{"formula": "amorphous phase of TiO2", "case": "reaction Ti-O + H2S → Ti-SH + H-O of one molecule with one Ti-O bond, at one 2.08 Å bond picked for a low transition state and for a low product, with the attacked Ti bonded to 5 O, and the leaving O to 2 Ti at an angle of 143° to the bond", "xc": "rev-vdW-DF2 on r2SCAN+rVV10 geometries", "remark": "not checked against measurements; a learned potential made the glass; other bonds change too; the search is unsure in glasses with a metal; includes a lasting rearrangement of the glass", "ΔE(free molecule + empty glass → pre-reaction complex) [eV]": 0.45}